When Ta3RuN (Cmcm) is calculated with r2SCAN, the absolute value of eQV_zz/h at the nitrogen nucleus is 0.306 MHz and the highest NQR transition frequency for N is 0.282 MHz.
We ran r2SCAN on Ga₂Au₅Sr (Immm) and found that its absolute value of eQV_zz/h at the gallium nucleus is 35.2 MHz and its highest NQR transition frequency for Ga is 18.0 MHz.
When Mg₂Y₃La₂ (Cmmm) is calculated with r2SCAN, the absolute value of eQV_zz/h at the magnesium nucleus is 1.16 MHz and the highest NQR transition frequency for Mg is 0.342 MHz.
We ran r2SCAN on IrCa₃NaO₆ (R3̄c) and found that its absolute value of eQV_zz/h at the calcium nucleus is 2.59 MHz, its highest NQR transition frequency for Ca is 0.544 MHz, its electric field gradient V_zz at O is 8.71 ×10²¹ V/m², its electric field gradient asymmetry η at the oxygen nucleus is 0.42, its absolute value of eQV_zz/h at the oxygen nucleus is 5.39 MHz and its highest NQR transition frequency for O is 1.57 MHz.
We ran r2SCAN on Ga₃ZnLa₃Ge₂ (P6̄2m) and found that its absolute value of eQV_zz/h at the zinc nucleus is 5.88 MHz, its highest NQR transition frequency for Zn is 1.76 MHz, its electric field gradient V_zz at Ga is -3.58 ×10²¹ V/m², its electric field gradient asymmetry η at the gallium nucleus is 0.69, its absolute value of eQV_zz/h at the gallium nucleus is 14.8 MHz and its highest NQR transition frequency for Ga is 7.96 MHz.
When Ba₂SbO₂SBr (P2₁/m) is calculated with r²SCAN+rVV10, the absolute value of eQV_zz/h at the oxygen nucleus is 5.08 MHz, the highest NQR transition frequency for O is 1.52 MHz, the electric field gradient V_zz at S is 10.2 ×10²¹ V/m², the electric field gradient asymmetry η at the sulfur nucleus is 0.30, the absolute value of eQV_zz/h at the sulfur nucleus is 17.1 MHz and the highest NQR transition frequency for S is 8.68 MHz.
We ran r²SCAN+rVV10 on lithium tetraiodogallate (LiGaI₄) (P2₁/c) and found that its absolute value of eQV_zz/h at the gallium nucleus is 8.37 MHz and its highest NQR transition frequency for Ga is 4.81 MHz.
When Ag₃GeI₂F₆ (C2/m) is calculated with r2SCAN, the absolute value of eQV_zz/h at the iodine nucleus is 507 MHz and the highest NQR transition frequency for I is 151 MHz.
When CuVS3 (Pnma) is calculated with r2SCAN, the absolute value of eQV_zz/h at the vanadium nucleus is 5.75 MHz and the highest NQR transition frequency for V is 1.23 MHz.
We ran r2SCAN on InVO4 (Pnc2) and found that its absolute value of eQV_zz/h at the vanadium nucleus is 9.67 MHz and its highest NQR transition frequency for V is 1.96 MHz.
When GaNiScN (P4/nmm) is calculated with r2SCAN, the absolute value of eQV_zz/h at the nickel nucleus is 13.7 MHz, the highest NQR transition frequency for Ni is 6.84 MHz, the electric field gradient V_zz at Ga is -6.04 ×10²¹ V/m², the electric field gradient asymmetry η at the gallium nucleus is 0.00, the absolute value of eQV_zz/h at the gallium nucleus is 25.0 MHz and the highest NQR transition frequency for Ga is 12.5 MHz.
We ran r2SCAN on LaZnGeF (P4/nmm) and found that its absolute value of eQV_zz/h at the zinc nucleus is 6.20 MHz, its highest NQR transition frequency for Zn is 1.86 MHz, its electric field gradient V_zz at Ge is 2.32 ×10²¹ V/m², its electric field gradient asymmetry η at the germanium nucleus is 0.00, its absolute value of eQV_zz/h at the germanium nucleus is 11.0 MHz and its highest NQR transition frequency for Ge is 1.83 MHz.
We ran r2SCAN on GaRu₅Ta₂B₂ (P4/mbm) and found that its absolute value of eQV_zz/h at the gallium nucleus is 11.2 MHz, its highest NQR transition frequency for Ga is 5.60 MHz, its electric field gradient V_zz at B is 0.24 ×10²¹ V/m², its electric field gradient asymmetry η at the boron nucleus is 0.53, its absolute value of eQV_zz/h at the boron nucleus is 0.233 MHz and its highest NQR transition frequency for B is 0.122 MHz.
When V₂NbS (Cmcm) is calculated with r2SCAN, the absolute value of eQV_zz/h at the vanadium nucleus is 2.99 MHz, the highest NQR transition frequency for V is 0.641 MHz, the electric field gradient V_zz at S is 2.27 ×10²¹ V/m², the electric field gradient asymmetry η at the sulfur nucleus is 0.51, the absolute value of eQV_zz/h at the sulfur nucleus is 3.81 MHz and the highest NQR transition frequency for S is 1.99 MHz.
When GaBa₃N₃ (P6₃/m) is calculated with r2SCAN, the absolute value of eQV_zz/h at the gallium nucleus is 78.2 MHz, the highest NQR transition frequency for Ga is 39.1 MHz, the electric field gradient V_zz at N is 3.80 ×10²¹ V/m², the electric field gradient asymmetry η at the nitrogen nucleus is 0.87, the absolute value of eQV_zz/h at the nitrogen nucleus is 1.88 MHz and the highest NQR transition frequency for N is 1.82 MHz.
When PdMnNaO₄ (Imma) is calculated with r²SCAN+U, the absolute value of eQV_zz/h at the manganese nucleus is 38.1 MHz and the highest NQR transition frequency for Mn is 10.4 MHz.
When ReB2-type ruthenium diboride is calculated with r2SCAN, the absolute value of eQV_zz/h at the boron nucleus is 0.504 MHz and the highest NQR transition frequency for B is 0.252 MHz.
When SnNaKBr₆ (P3̄1c) is calculated with r²SCAN+rVV10, the absolute value of eQV_zz/h at the bromine nucleus is 288 MHz and the highest NQR transition frequency for Br is 145 MHz.
We ran r2SCAN on CuCoMg (Imma) and found that its absolute value of eQV_zz/h at the cobalt nucleus is 35.6 MHz, its highest NQR transition frequency for Co is 7.14 MHz, its electric field gradient V_zz at Cu is -6.23 ×10²¹ V/m², its electric field gradient asymmetry η at the copper nucleus is 0.05, its absolute value of eQV_zz/h at the copper nucleus is 33.2 MHz and its highest NQR transition frequency for Cu is 16.6 MHz.
When AuLa₄GeO (Cmcm) is calculated with r2SCAN, the absolute value of eQV_zz/h at the oxygen nucleus is 2.84 MHz and the highest NQR transition frequency for O is 0.853 MHz.
We ran r2SCAN on AlGaSr₃Si₂ (Imm2) and found that its absolute value of eQV_zz/h at the aluminum nucleus is 4.16 MHz and its highest NQR transition frequency for Al is 1.16 MHz.
When CrGeNbO6 (P42nm) is calculated with r²SCAN+U, the absolute value of eQV_zz/h at the germanium nucleus is 13.6 MHz, the highest NQR transition frequency for Ge is 2.17 MHz, the electric field gradient V_zz at Nb is -4.69 ×10²¹ V/m², the electric field gradient asymmetry η at the niobium nucleus is 0.59, the absolute value of eQV_zz/h at the niobium nucleus is 36.3 MHz and the highest NQR transition frequency for Nb is 5.87 MHz.
We ran r2SCAN on ScCuEuS₃ (Cmcm) and found that its absolute value of eQV_zz/h at the copper nucleus is 4.94 MHz, its highest NQR transition frequency for Cu is 2.64 MHz, its electric field gradient V_zz at Sc is 0.66 ×10²¹ V/m², its electric field gradient asymmetry η at the scandium nucleus is 0.43, its absolute value of eQV_zz/h at the scandium nucleus is 3.51 MHz and its highest NQR transition frequency for Sc is 0.738 MHz.
When C₃₀H₃₂N₂O₂S₂Si₂ (P1̄) is calculated with r²SCAN+rVV10, the absolute value of eQV_zz/h at the sulfur nucleus is 27.4 MHz and the highest NQR transition frequency for S is 14.5 MHz.